Computed values

trisilylamine adsorbed on bare TiN(100), non-dissociative adsorption, θ = 0.86 nm⁻²
functional: r²SCAN+rVV10
remark: this method missed its lab check; at best metastable, as a reacted form is lower in r2SCAN+rVV10
E_ads (negative for stable adsorption): -1.90 eV

gaseous Al(O2CH)⁻, doublet, rearranged, anion of: (formato)aluminium
functional: ωB97X-D3(BJ)
remark: the ion is at best metastable
minimum Al-O distance: 1.850 Å

Σ5(430)/(100)[001] asymmetric tilt GB in fcc Ag
functional: r2SCAN meta-GGA
largest interstitial void radius, measured to the nearest nucleus: 2.28 Å

tetragonal TiSrO3, strontium vacancy, charge -2, atom: O with 2 Ti at 1.91 to 1.95 Å and 3 Sr at 2.61 to 2.78 Å, 2.9 Å from the defect
functional: HSE06 ΔSCF on r²SCAN geometries
remark: such values missed their lab check
O 1s BE shift referenced to the same crystallographic site in the pristine host: 0.08 eV
ΔEB(O 1s) relative to the perfect-crystal O site average: 0.07 eV

silicon on the Al sublattice at the Σ3 (111)[1-10] symmetric tilt grain boundary in RuAl with the CsCl structure, solute coverage 3.24 atoms/nm²
functional: PBEsol + Landauer transport
remark: the same calculation in r2SCAN missed its lab check on pure metals' clean boundaries; the solute hardly binds there; the solute's site lies off the boundary plane; may not be converged
segregation-induced change in GB specific resistance: -0.080 fΩ m²
areal resistance: 1.42 fΩ m²
mean electron reflection probability: 66.2 %
Landauer conductance per unit cross-sectional area: 0.4674 ×10¹⁵ S/m²

wurtzite ZnO (space group P63mc), Ga on Zn's site, charge +1, no free-carrier scattering, 1e20 defects/cm³, averaged over directions
functional: HSE06 (partly with r²SCAN force constants) + T-matrix and Boltzmann transport
remark: the same calculation in r2SCAN missed its lab check on dopants that give free carriers; the defect's scattering is probably a little low
300 K lattice thermal conductivity with phonon MFPs boundary-limited to 20 nm: 10.4 W/(m·K)
300 K lattice thermal conductivity with phonon MFPs boundary-limited to 100 nm: 21.0 W/(m·K)
300 K lattice thermal conductivity with phonon MFPs boundary-limited to 1000 nm: 36.2 W/(m·K)

amorphous In-Zn oxide (In:Zn = 1:2), In atom (neighbours O at 2.12, 2.17, 2.18, 2.19 and 2.20 Å; nearest metal Zn at 2.87 Å; 2.19 Å from the defect) at an O vacancy (charge +1; the missing O was bonded to 3 In and 2 Zn; nearest metals Zn at 1.8 Å, In at 2.2 Å, In at 2.4 Å, Zn at 2.5 Å and In at 2.7 Å)
functional: LAK on r²SCAN geometries
remark: not checked against measurements; a learned potential made the glass; it may ionize in a larger cell; the isotropic part lacks core polarization; this form is never the stable one in HSE06
isotropic part of the ¹¹⁵In hyperfine tensor: 940 MHz
principal hyperfine parameter Aii of ¹¹⁵In (smallest in magnitude): 892 MHz
middle eigenvalue of the In-115 hyperfine matrix (ordered by magnitude): 894 MHz
strongest principal hyperfine coupling to the indium-115 nucleus: 1033 MHz

W (space group Im-3m), interstitial P
functional: r²SCAN + defect scattering theory
remark: spin-orbit coupling would change it
residual resistivity increase per at.% of defects, dilute limit: 16.4 μΩ cm per at.%

antipolar o-ZrO2 (Pbca) with uncompensated V_O on 1.56% of O sites, relaxed lattice, Zr32O63 simulation cell
functional: DFT-LDA
remark: not checked against measurements
computed bandgap energy (counting any defect levels): 1.3 eV

gas-phase dissociation 1,3,5-C6H3F3⁺ → C6H3F2⁺ (SMILES Fc1c[c]cc(F)c1) + F, parent molecule: 1,3,5-trifluorobenzene
functional: ωB97M-V//ωB97X-D3(BJ)
remark: not checked against measurements
energy of dissociation at 0 K: 4.87 eV

am-HfO2 with a surface OH concentration of 6.7 per nm², surface O atom (bonded to 2 H and Hf; donating an H bond to Br, donating an H bond to O; 0.1 Å below the adsorbate-free surface's top heavy atom) beside reacted HBr (split into Br (with no bond to the surface) and H (on O)), adsorbed at an areal density of 0.84/nm²
functional: r²SCAN ΔSCF on r²SCAN+rVV10 geometries
remark: its lab check passed, but had no case like this; one small patch, and a learned potential made the glass; other products may be lower
oxygen 1s ionisation energy referred to the adsorbate-free surface's vacuum level after calibration against a single measured line: 537.49 eV
O 1s core-level shift with respect to the substrate line: 3.14 eV
O 1s CLS in the initial-state approximation, relative to the substrate peak: 1.50 eV
final-state (screening) contribution to the O 1s binding energy shift from the substrate line: 1.64 eV

gas-phase dissociative ionization e⁻ + Mo(allyl)2 → Mo(allyl)⁺ + allyl + 2 e⁻
functional: PBE0-D3(BJ)//ωB97X-D3(BJ)
remark: not checked against measurements; a ground state's spin is unsure
thermochemical threshold at 0 K: 9.14 eV

amorphous GaF3, reaction Ga(CH3)* + F* + CH4(g) → Ga(CH3)2* + HF(g) at a top Ga atom (originally bonded to 5 F), periodic surface cell, 1.39 nm² in area
functional: HSE06-D3(BJ)//r²SCAN+rVV10
remark: not checked against measurements; a state may be metastable; one site of one small amorphous model
reaction energy of the ligand uptake step: 1.76 eV

wurtzite AlN (space group No. 186), carbon interstitial defect, q = -2, w/o free-carrier scattering, directional avg.
functional: HSE06 (partly with r²SCAN force constants) + T-matrix and Boltzmann transport
remark: the same calculation in r2SCAN missed its lab check on dopants that give free carriers; the defect's scattering is probably a little low; from a small supercell, whose images affect the defect strongly
lattice thermal conductivity κL (300 K, 1e17 defects/cm³): 339 W/(m·K)
lattice thermal conductivity at room temperature for a defect concentration of 1 × 10¹⁸ cm⁻³: 331 W/(m·K)
lattice thermal conductivity κl (300 K, 1e19 defects/cm³): 276 W/(m·K)
κ_latt(300 K) at a defect concentration of 1×10²⁰ cm⁻³: 139 W/(m·K)
lattice thermal conductivity at room temperature for a defect concentration of 1 × 10²¹ cm⁻³: 44.4 W/(m·K)

the reaction Hf(NH)Br2* → HfNBr2* + H* on Hf/N-terminated HfN(100)
functional: r²SCAN+rVV10//rev-vdW-DF2
remark: the same calculation in rev-vdW-DF2 missed its lab check; the program warned about an electronic state; the barrier may be too low, as DFT didn't follow the whole path
activation energy from the adsorbed reactant: 0.90 eV

gaseous SO2Br, name: bromodioxosulfur
functional: ωB97X-D3(BJ)
harmonic wavenumber of normal mode 1 of 6 in order of increasing frequency: 213 1/cm
harmonic wavenumber of normal mode 2 of 6 in order of increasing frequency: 231 1/cm
harmonic wavenumber of normal mode 3 of 6 in order of increasing frequency: 421 1/cm
harmonic wavenumber of normal mode 4 of 6 in order of increasing frequency: 516 1/cm
harmonic wavenumber of normal mode 5 of 6 in order of increasing frequency: 1172 1/cm
harmonic wavenumber of normal mode 6 of 6 in order of increasing frequency: 1392 1/cm